SnPbSeTe [#123] | DFT (PBE) | formation energy: -0.4 eV per atom